DFT results

[PBE] TaNb2CN2 (P3m1), +1.5% biaxial strain in the (0001) plane, other dimensions held: D(E) averaged from about 0.2 eV below to about 0.2 eV above E_F = 0.414 states/eV per atom